Calculations on neutral V(Nb) in Nb2FePtSn2 (I-42d) (supercell size: 24 atoms, reference: pure elements) with r2SCAN+rVV10 (remark: doubtful: it includes the strain energy of another functional's geometry) yield a formation enthalpy of 2.60 eV.
Calculations on neutral V(Sb) (next to 10 Ti) in Ti10ZnSb5 (C2) (supercell size: 32 atoms, reference: pure elements) with HSE06 (remark: doubtful: it includes the strain energy of another functional's geometry) yield a formation enthalpy of 4.34 eV.
With r2SCAN, we obtain for neutral V(In) (12-fold site) in Y3AgIn5 (P31m) (supercell size: 27 atoms, reference: pure elements) a formation enthalpy of 1.25 eV.
With TM, we obtain for neutral V(Al) (next to 2 Rh and 6 Ru) in Ru2RhAl3 (P-3m1) (supercell size: 36 atoms, reference: pure elements) (remark: doubtful: it includes the strain energy of another functional's geometry) a formation enthalpy of 4.78 eV.